According to rev-vdW-DF2, the conversion of adsorbed CH3NC(CH3)NCH2 and adsorbed oxygen into adsorbed CH3NC(CH3)NCH and adsorbed OH on Ru(10-15) (remark: this method missed its lab check) has an activation barrier from the separately adsorbed reactants of 1.71 eV.
At the optB88-vdW//rev-vdW-DF2 level, the reaction Co(tmeda)Cl2* + AlH2* → Co(tmeda)Cl* + AlH2Cl* on Al/Co-terminated CoAl(110) (tmeda: tetramethylethylenediamine) (remark: the same calculation in rev-vdW-DF2 missed its lab check; only an estimate, as no saddle converged; further bonds break past the saddle) shows an activation barrier from the separately adsorbed reactants of 0.75 eV.
According to optB88-vdW//rev-vdW-DF2, *MoO(OH) + *H → *MoO + *H2O on MoSi2(10-11) (hexagonal, Si-terminated) (remark: the same calculation in rev-vdW-DF2 missed its lab check; the barrier may be far too high, as the path may not begin at the reactant's lowest pose; only an estimate, as no saddle converged) has an activation barrier from the separately adsorbed reactants of 2.32 eV.
At the r2SCAN+rVV10//rev-vdW-DF2 level, cyclo[CH(O)CH2CH2CHCHCH]_ad + O_ad → cyclo[CH(O)CH2CHCHCHCH]_ad + OH_ad on the (110) surface of Mo (remark: the same calculation in rev-vdW-DF2 missed its lab check) shows an activation barrier from the separately adsorbed reactants of 1.48 eV.
According to RPBE//rev-vdW-DF2, the conversion of adsorbed NH3 and adsorbed chlorine into adsorbed NH2 and adsorbed HCl on Rh(211) (remark: only an estimate, as no saddle converged; a reactant or product has no intact minimum) has an activation barrier from the separately adsorbed reactants of 2.03 eV.
According to r2SCAN+rVV10//rev-vdW-DF2, the conversion of adsorbed CCCHCHCHO and adsorbed oxygen into adsorbed CCCHCCHO and adsorbed OH on Cu(111) (remark: the same calculation in rev-vdW-DF2 missed its lab check) has an activation barrier from the separately adsorbed reactants of 0.77 eV.
According to RPBE//rev-vdW-DF2, the SiCH3* + H* → CH4* + Si* step on the Ni/Si-terminated (111) facet of NiSi has an activation barrier from the separately adsorbed reactants of 2.28 eV.
According to optB88-vdW//rev-vdW-DF2, the conversion of adsorbed CH2CHCH2 and adsorbed oxygen into adsorbed CH2CHCH and adsorbed OH on Ir(111) (remark: the same calculation in rev-vdW-DF2 missed its lab check; a lower path, on which other bonds change too, may exist) has an activation barrier from the separately adsorbed reactants of 1.42 eV.
According to optB88-vdW//rev-vdW-DF2, the surface reaction Ti(CH3)Cl3* + AlCl3* → Ti(CH3)Cl2* + AlCl4* on the Al-terminated γ-TiAl(110) surface (remark: the same calculation in rev-vdW-DF2 missed its lab check; further bonds break past the saddle; the top lies below the separated reactants or products) has an activation barrier from the separately adsorbed reactants of 0.73 eV.
According to r2SCAN+rVV10//rev-vdW-DF2, the elementary step *RhCl(CO)2 + *H → *Rh(CO)2 + *HCl on the Si-terminated RhSi(011) surface (MnP structure, b < a < c) (remark: the same calculation in rev-vdW-DF2 missed its lab check) has an activation barrier from the separately adsorbed reactants of 1.59 eV.
According to r2SCAN+rVV10//rev-vdW-DF2, the conversion of adsorbed CH3C(O)O and adsorbed oxygen into adsorbed CH2C(O)O and adsorbed OH on Ni(111) (remark: the same calculation in rev-vdW-DF2 missed its lab check; the barrier may be too low, as DFT didn't follow the whole path) has an activation barrier from the separately adsorbed reactants of 1.24 eV.
According to RPBE//rev-vdW-DF2, the reaction Al(CH3)3Cl* + RuCl(CO)3* → Ru(CH3)Cl(CO)3* + Al(CH3)2Cl* on Al-terminated RuAl(100) (remark: an adsorbate has partly split) has an activation barrier from the separately adsorbed reactants of 1.22 eV.
At the optB88-vdW//rev-vdW-DF2 level, the conversion of adsorbed Al(CH3)2 and adsorbed ScCl3 into adsorbed Al(CH3)2Cl and adsorbed ScCl2 on Al/Sc-terminated Al3Sc(111) (remark: the same calculation in rev-vdW-DF2 missed its lab check; the saddle is only one stage's, and another may be higher; DFT didn't follow the whole path) shows an activation barrier from the separately adsorbed reactants of 1.05 eV.
At the optB88-vdW//rev-vdW-DF2 level, the reaction MoOCl4* + H* → MoOCl3* + HCl* on Si-terminated Mo3Si(110) (remark: the same calculation in rev-vdW-DF2 missed its lab check; the saddle is only one stage's, and another may be higher; DFT didn't follow the whole path) shows an activation barrier from the separately adsorbed reactants of 0.95 eV.
At the RPBE//rev-vdW-DF2 level, the reaction MoH2Cp2* + H* → MoH2(Cp)* + CpH* on Mo/N-terminated β-Mo2N(001) (remark: the saddle is only one stage's, and another may be higher; DFT didn't follow the whole path) shows an activation barrier from the separately adsorbed reactants of 1.41 eV.
According to RPBE//rev-vdW-DF2, the reaction Ti(CH3)* + H* → Ti* + CH4* on Al-terminated Al3Ti(110) (remark: the saddle is only one stage's, and another may be higher; DFT didn't follow the whole path) has an activation barrier from the separately adsorbed reactants of 0.23 eV.
At the optB88-vdW//rev-vdW-DF2 level, the conversion of adsorbed RhCl(CO)2 and adsorbed AlH3 into adsorbed AlH3Cl and adsorbed Rh(CO)2 on Al/Rh-terminated RhAl(110) (remark: the same calculation in rev-vdW-DF2 missed its lab check; further bonds break past the saddle) shows an activation barrier from the separately adsorbed reactants of 0.60 eV.
According to RPBE//rev-vdW-DF2, the conversion of adsorbed C2H2 and adsorbed oxygen into adsorbed CHC and adsorbed OH on W(110) has an activation barrier from the separately adsorbed reactants of 1.97 eV.
At the rev-vdW-DF2 level, the reaction Co(acac)* + O* → Co* + CH3C(O)2CHC(CH3)O* on Co(0001) (acac: acetylacetonate) (remark: this method missed its lab check; only an estimate, as no saddle converged) shows an activation barrier from the separately adsorbed reactants of 1.36 eV.
According to optB88-vdW//rev-vdW-DF2, the reaction Ti(Cp)* + H* → Ti* + CpH* on Si-terminated C54-TiSi2(111) (remark: the same calculation in rev-vdW-DF2 missed its lab check; only an estimate, as no saddle converged) has an activation barrier from the separately adsorbed reactants of 2.49 eV.
According to rev-vdW-DF2, the reaction Co(acac)3* + H* → Co(acac)2* + Hacac* on Si-terminated CoSi2(111) (Hacac: acetylacetone (enol), acac: acetylacetonate) (remark: this method missed its lab check; the path may rise further; only an estimate, as no saddle converged) has an activation barrier from the separately adsorbed reactants of 0.89 eV.